Computed values

diffusion of the pair of substitutional P and a vacancy on Ni sites along the Σ3 (111)[1-10] symmetric tilt grain boundary in CsCl-type NiAl by RPBE (remark: not checked against measurements) → segregation energy from the same defect in bulk NiAl (negative if bound) -1.34 eV
diffusion of the interstitial O along the coincidence interface of NiAl(110) with two sheets of graphene, lattice-matched at 9:20 surface cells with a 30° twist, mismatch strain of 0.8% and -1.2% taken up by graphene by rev-vdW-DF2 (remark: the same calculation in r2SCAN missed its lab check; an idealized interface) → segregation energy from the same defect in bulk NiAl (negative if bound) -2.29 eV